{"formula": "aqueous-phase Nb–N bond scission by F⁻ in the model cluster NbO(OH)₂-NHNbO(OH)₂ for the oxidised surface of niobium nitride", "case": "3 additional explicit waters, etchant concentration 1 mol/L, via initial coordination of the entering group to the metal", "xc": "ωB97M-V/SMD//B3LYP-D4", "remark": "this method missed its lab check; includes the metal's uptake of water; the metal may hold too few waters; forms with a further bridge, which can be much lower, were left out", "Gibbs free energy of association of the separated reactants into the reactant complex at 25 °C [kJ mol⁻¹]": -73.2, "ΔG‡(TS1) vs. separated reactants (Nb–F formation, 25 °C) [kJ mol⁻¹]": -57.7, "Gibbs energy at 25 °C of the second transition state, where the niobium–nitrogen bond breaks, referenced to infinitely separated reactants [kJ mol⁻¹]": -72.1, "free energy of the product complex with respect to the isolated reactants at 25 °C [kJ mol⁻¹]": -145.5}
{"formula": "HfZrO4", "sg": "Pc", "case": "Al on Zr's site next to Ta on Hf's site, polar orthorhombic phase, Hf and Zr in alternate (001) planes, charge +1, spin 1/2, about C1 symmetry, nucleus: Zr with 7 O at 2.04 to 2.48 Å, 2.48 Å from the atom with the most spin", "xc": "hybrid DFT (HSE06)", "remark": "hardly checked against measurements for such a metal; a lower, rearranged state exists; the isotropic part is numerically unsure by about 3 MHz; the isotropic part lacks core polarization", "⁹¹Zr principal hyperfine coupling constant of smallest magnitude [MHz]": 5.08, "intermediate-magnitude principal value of the ⁹¹Zr hyperfine tensor [MHz]": 5.84, "⁹¹Zr principal hyperfine coupling constant of largest magnitude [MHz]": 5.99}
{"formula": "scandium diffusing through bulk rhodium", "xc": "DFT-PBEsol", "remark": "the same calculation in r2SCAN missed its lab check", "Ea (diffusion, incl. any defect formation) [eV]": 3.85}
{"formula": "HfO₂(-111) (monoclinic, hydroxylated, terminal OH 2.3/nm², bridging OH 2.3/nm²)", "case": "band of the antisymmetric Hf-O stretch of O bonded to three Hf and Ru (the higher in wavenumber of 2 such; one mode per cell) at the reacting site after the step O-H* + RuCp2 → O-Ru(C5H5)* + CpH, 1.3 nm² per periodic cell", "xc": "r²SCAN+rVV10", "remark": "such values missed their lab check in r2SCAN+rVV10; the product may have lower forms; less sure, as it couples to atoms that were held", "ν̃_harm [cm-1]": 602, "harmonic wavenumber after deuteration (H → D) [cm-1]": 599}
{"formula": "GaN", "case": "gallium-site lithium (LiGa), neutral charge state, spin magnetic moment 2 μB", "xc": "DFT (r2SCAN)", "nearest-neighbor Li–N distance [Å]": 1.99, "separation of lithium from its 2nd nearest neighbouring nitrogen atom [Å]": 2.00, "interatomic distance r(Li–N) to the 3rd through 4th closest N atoms [Å]": 2.13}
{"formula": "Cu", "sg": "Fm-3m", "case": "step edge parallel to [1-12] between (110) terraces, 1 ML high, unreconstructed", "xc": "LDA on rescaled PBEsol geometries", "remark": "the same calculation in r2SCAN+rVV10 missed its lab check; not converged with the slab's thickness or the k-mesh; sensitive to numerical error, as the lowest step costs so little", "step energy per unit length normalized to that of the step along [1-10]": 11.59}
{"formula": "tetragonal SrTiO3", "sg": "I4/mcm", "case": "Ag on Ti's site, charge -3", "xc": "DFT (r2SCAN)", "average Bader charge of 6 O atoms 2.2 Å from the defect center [e]": -1.23, "Sr Bader charge (one atom, 3.3 Å from the defect center) [e]": 1.61, "average Bader charge of 7 Sr atoms 3.4 Å from the defect center [e]": 1.61, "average Bader charge of 6 Ti atoms 3.9 Å from the defect center [e]": 2.24}
{"formula": "p(2×2)-reconstructed Ge(100) slab (initially adsorbate-free, tilted dimers) with HF added at an areal density of 3.1 nm⁻²", "case": "recoil ejection of H from the surface, 3.308 eV primary knock-on atom H, 0.12 Å deeper than the outermost atom, 1 H–Ge bond to the slab, directed along the normal toward vacuum, 1.28 nm² cell, 0 K, one simulation", "xc": "r²SCAN molecular dynamics", "force pulling the H atom back toward the surface at 2.27 fs [eV/Å]": 2.78, "force pulling the H atom back toward the surface at 5.34 fs [eV/Å]": 1.68, "force pulling the H atom back toward the surface at 9.99 fs [eV/Å]": 0.67, "force pulling the H atom back toward the surface at 16.6 fs [eV/Å]": 0.24}
{"formula": "individual S atom on the (111) surface of Pd", "xc": "transition-state theory on PBEsol", "remark": "the same calculation in r2SCAN+rVV10 missed its lab check on barriers", "single-path hopping rate in the most favorable direction at 25 °C [s⁻¹]": 1.4e+06, "single-path hopping rate in the most favorable direction at 100 °C [s⁻¹]": 3e+07, "single-path hopping rate in the most favorable direction at 250 °C [s⁻¹]": 1e+09, "single-path hopping rate in the most favorable direction at 400 °C [s⁻¹]": 7.1e+09}
{"formula": "SiH3(NMe2) adsorbed on α-quartz SiO2(0001) with 9.7 F per nm²", "case": "adsorbed without dissociation, 0.70/nm²", "xc": "r²SCAN+rVV10", "remark": "not checked against measurements", "Ead (negative values indicate attraction to the surface) [eV]": -0.34}
{"formula": "amorphous Ga2O3", "case": "O atom (bonded to 3 Ga; 3.96 Å from the defect) at an O vacancy holding one H (charge +1; as H on metal; the missing O was bonded to 3 Ga; nearest metals Ga at 1.7 Å, Ga at 1.9 Å, Ga at 2.8 Å, Ga at 2.9 Å and Ga at 3.2 Å)", "xc": "HSE06 on r²SCAN geometries", "remark": "such values missed their lab check; a learned potential made the glass", "¹⁷O QCC (C_Q) [MHz]": 7.59}
{"formula": "cubic Y₂O₃", "sg": "Ia-3", "case": "aluminum-nitrogen pair (AlY–NO), charge state +3, at the Y site coordinated by 6 O at 2.25–2.33 Å", "xc": "DFT (r2SCAN)", "remark": "such values missed their lab check, which had only other elements", "initial-state shift in Y 3d core-electron binding energy (ΔCEBE) from its perfect-crystal value, for a single atom 4.4 Å from the defect center [eV]": 0.81}
{"formula": "bare GaAs(110)", "case": "C atom (bonded to 3 H and N; one of 4 alike) of intact adsorbed SiMe2(NMe2)2, coverage 0.74 per nm²", "xc": "r²SCAN on r²SCAN+rVV10 geometries", "C Bader charge (ground state) [e]": 0.41, "C Bader charge (core-hole state, incl. hole charge) [e]": -0.75, "screening electrons gained by the adsorbate with the core hole (Bader count, which overstates charge transfer)": 0.11, "difference between the highest and lowest initial-state C 1s shifts of like atoms [eV]": 0.46}
{"formula": "the reaction Ni(dmap)2* → Ni(CH3N(CH3)CH2C(CH3)O)(dmap)* + H* on Al/Ni-terminated NiAl(110) precovered with 2.4 CH3 per nm²", "case": "1.64 nm² cell, dmap: 1-dimethylamino-2-propoxide", "xc": "RPBE//rev-vdW-DF2", "remark": "the reactant is unbound in this method, so this means little", "intrinsic activation energy of the surface step, from the adsorbed reactant [eV]": 1.63}
{"formula": "dissociation of Ni(CH₃N(CH₂)CH₂CH₂N(CH₃)CH₃)* into Ni* and CH₃N(CH₂)CH₂CH₂N(CH₃)CH₃* on Al-terminated Ni₂Al₃(10-11)", "xc": "harmonic transition-state theory on rev-vdW-DF2", "remark": "this method missed its lab check on barriers; the surface itself rearranges", "log10 of the forward rate constant in s⁻¹ at 200 °C": 1.4, "log10 of the forward rate constant in s⁻¹ at 300 °C": 3.5, "log10 of the forward rate constant in s⁻¹ at 400 °C": 4.9}
{"formula": "a 2-atom Zn cluster on monolayer 1T-SnS2", "xc": "r²SCAN+rVV10", "remark": "this method missed its lab check; reactions weren't searched for, so a lower one may exist", "ΔE (surface-bond-breaking vs lowest-energy intact configuration) [eV]": 0.11}
{"formula": "antiparallel bilayer of H-WTe2 on HfS2 in AbC BaB stacking", "case": "registry given bottom first, anions in caps, strained to a shared lattice constant a", "xc": "r²SCAN+rVV10", "remark": "not checked against measurements; rough, as the gap is nearly or fully closed", "calculated energy band gap [eV]": 0.00}
{"formula": "cubic BN", "case": "carbon-sulfur pair (CN–SN), charge +1, spin 1/2, about Cs symmetry, nucleus: B with 2 N at 1.52 Å, 1 C at 1.57 Å and 1 S at 1.81 Å, 1.57 Å from the atom with the most spin", "xc": "hybrid DFT (HSE06)", "remark": "in a test radical the isotropic part was over 25% off the all-electron value", "isotropic ¹¹B hyperfine coupling constant [MHz]": 16.0, "¹¹B anisotropic hyperfine constant b (A∥ = a + 2b) [MHz]": 5.74}
{"formula": "5-atom Sn nucleus on an Ir(111) substrate", "case": "lowest-energy isomer identified, without surface reaction", "xc": "r²SCAN+rVV10", "remark": "this method missed its lab check", "binding energy per atom relative to isolated adatoms (positive = bound) [eV]": 0.03, "energy cost of splitting off one atom as an isolated adatom [eV]": 0.03, "Eb/n relative to isolated gas-phase atoms (positive = bound) [eV]": 4.99, "energy to split into supported clusters of 3 and 2 atoms [eV]": -0.06}
{"formula": "amorphous InGaZnO_x (In/Ga/Zn molar ratio 3/1/1)", "case": "O atom (bonded to 4 In; 3.23 Å from the defect) at an O vacancy holding one H (charge -1; as H on metal; the missing O was bonded to 3 In and 1 Ga; nearest metals Ga at 1.6 Å, In at 1.8 Å, In at 2.3 Å, In at 2.7 Å and In at 3.4 Å)", "xc": "HSE06 on r²SCAN geometries", "remark": "such values missed their lab check; a learned potential made the glass; metals trap two of the electrons, and in HSE06 such forms are almost never as stable as charge +1", "¹⁷O QCC (C_Q) [MHz]": 3.92}
{"formula": "amorphous InGaZnO_x (In/Ga/Zn molar ratio 1/1/2)", "case": "O atom (neighbours Ga at 1.98 Å (which has 4 O), In at 2.06 Å (6 O), In at 2.09 Å (5 O); 2.55 Å from the defect) at interstitial H (charge -1; as H on metal; nearest metals Zn at 1.6 Å, Ga at 1.7 Å, Ga at 3.5 Å, In at 3.5 Å and In at 3.6 Å)", "xc": "DFT (r2SCAN)", "remark": "such values missed their lab check; a learned potential made the glass; usually not the lowest form at this charge", "¹⁷O QCC (C_Q) [MHz]": 4.86, "asymmetry ηQ of the quadrupole coupling tensor": 0.24}
{"formula": "bare Mo(110) slab", "case": "Ti atom (bonded to 4 Br, and to 4 Mo of the surface) of intact adsorbed TiBr4, surface coverage 0.89 nm⁻²", "xc": "RPBE ΔSCF on r²SCAN+rVV10 geometries", "remark": "not checked against measurements; partly dissociated, with a bond stretched by over 18%; at best metastable, as a reacted form is lower; less sure for a transition metal in a compound", "Ti 2p3/2 BE shift from Ti with 4 bonded Br neighbors in TiBr₄ vapor (WF of the adsorbate-free surface added) [eV]": -5.36}
{"formula": "one Re atom on a free-standing trigonal-prismatic (1H) MoSe₂ monolayer lacking one Se atom in the upper face and the Se atom directly beneath it", "xc": "RPBE on r²SCAN+rVV10 geometries", "remark": "not checked against measurements; leaving the opening costs more", "through-plane migration barrier across the sheet from the landing site [eV]": 1.34, "penetration barrier through the sheet from the most stable site [eV]": 1.39}
{"formula": "individual Fe atom on the (110) surface of W", "xc": "r²SCAN+rVV10", "remark": "this method missed its lab check on barriers", "hopping barrier along the easiest diffusion direction [eV]": 0.504}